* free-standing (001) slab of monoclinic (P21/c) ZrO2 with 6 cation layers, bare 2×1 supercell of 54 Å² with 1 Sn substituting for Zr, dopants in the surface cation layer: r2SCAN on r2SCAN+rVV10 geometries (remark: not checked against measurements) solution energy (taking up rutile SnO2 and giving off monoclinic ZrO2) 0.230 eV per Sn, doping-induced change in the vacuum level difference (dopant-side surface minus opposite surface) 0.27 eV
* [Ge(C6H5O3)(OH)5]²⁻ dissolved in water, octahedral, singlet, ligand bound by 1 phenolic O; ligand, in any protonation state: maltolate: B3LYP-D4/C-PCM with no outer waters bond distance between Ge and the ligand's phenolic O 2.029 Å, shortest Ge–OH bond length 1.881 Å, longest Ge–OH bond 1.926 Å
* non-crystalline In–Ga–Zn oxide with [In]:[Ga]:[Zn] = 2:3:1, O atom (bonded to 2 In, 1 Ga and 1 Zn; to 2 In and 1 Zn without the defect; 3.14 Å from the defect) at an O vacancy (charge +2; the missing O was bonded to 3 In; nearest metals In at 2.2 Å, In at 2.4 Å, In at 2.7 Å, Ga at 2.8 Å and Zn at 3.3 Å): LAK on r2SCAN geometries (remark: such values missed their lab check; a learned potential made the glass; the sign means little, as η is near 1) C_Q (e²qQ/h) of ¹⁷O 2.74 MHz
* non-crystalline In–Ga–Zn oxide with [In]:[Ga]:[Zn] = 4:1:1, In atom (bonded to 5 O at 2.06 to 2.20 Å), pristine structure from quench run 6: r2SCAN (remark: such values missed their lab check, which had only other elements; a learned potential made the glass; the sign means little, as η is near 1) C_Q(¹¹⁵In) 83 MHz, electric field gradient asymmetry parameter 0.94
* S segregated to the coincidence interface between Ru(0001) and Ta-terminated TaN(0001) in the WC structure, interfacial solute density of one atom per 1.01 nm², 16:13 surface cells in coincidence at 13.9°, TaN side strained by 2.2% and 2.2%: RPBE (remark: not checked against measurements; an idealized interface, with no sites tried inside the TaN) solute segregation energy to the lowest-energy site from a substitutional site in bulk Ru (negative if bound) -1.65 eV
* silicon carbide in No. 186, Nb dopant on the Si sublattice at the C core of the 90° Shockley partial on the basal plane, 4H polytype, Burgers vector 1/3⟨1-100⟩, line along ⟨11-20⟩, glide plane (0001), core structure: glide set, with the double-period reconstruction, one defect per 12.3 Å of line: r2SCAN (remark: this method missed its lab check in Si; an electronic state is unsure) binding energy to the dislocation (positive = attractive) for a mid-gap Fermi level, charge state -1 at the core and +1 in the bulk 1.52 eV, segregation energy to the dislocation for charge state +1, sign chosen so that positive means attraction 0.94 eV, segregation energy to the dislocation for charge state 0, sign chosen so that positive means attraction 1.52 eV, segregation energy to the dislocation for charge state -1, sign chosen so that positive means attraction 3.13 eV
* hafnium nitride in No. 225, vacancy-mediated tin diffusion, substituting for N, as a complex with a vacant N site: optB86b-vdW on r2SCAN geometries (remark: the same calculation in r2SCAN missed its lab check) activation energy of diffusion at a fixed vacancy concentration 2.83 eV
* SiHI2 on Si-terminated tetragonal MoSi2(112) with 14.5 preadsorbed F atoms per nm², A = 1.24 nm²: RPBE//rev-vdW-DF2 (remark: the same calculation in rev-vdW-DF2 missed its lab check on clean surfaces; the surface itself rearranges; the layer rearranges into a higher form than its reference, and a lower one may exist; an adsorbed state may be short-lived; the layer has a lower arrangement that the search missed; may include a further rebuilding of the surface) formation energy referenced to gas-phase HI, SiH4 and H2 0.04 eV, shift in adsorption energy vs. the clean surface (positive if weaker) 1.80 eV
* aluminum nitride, carbon-vacancy pair (C_N–V_N), charge state 0, Cs symmetry: HSE06 at r2SCAN's lattice average distance between the defect C atom and 3 neighboring Al atoms 1.884 Å
* α-cristobalite SiO2(101) with 4.9 single silanols per nm², N atom (in C4H13N2O3Si; bonded to 2 C and Si; accepting an H bond from O) of the adsorbed product of the step O-SiH(NMe2)2* + O3 → O-Si(NMe2)2(OOOH)* (earlier: SiH(NMe2)3 binds at O-H and loses NMe2 as HNMe2), coverage 0.61 per nm²: r2SCAN on r2SCAN+rVV10 geometries (remark: the product may have lower forms) initial-state Bader charge of N (no core hole) -1.54 e, final-state partial charge on N from Bader analysis, including the charge of the core hole -1.33 e, ΔN_Bader of the adsorbate (core-hole state minus ground state, overestimates charge transfer) 0.12
* Ga3AlP4 in P-43m, Mg on Ga's site, an ordered alloy: HSE06 + a hydrogenic model with r2SCAN's band mass (remark: not checked against measurements) acceptor level (0/-1) above E_v 0.08 eV, acceptor level (0/-1) below E_c 2.21 eV
* ditantalum nitride in No. 162, germanium-for-nitrogen substitution, lowest-energy inequivalent site: r2SCAN (remark: not checked against measurements) solution energy of Ge relative to bulk Ge and N2 6.13 eV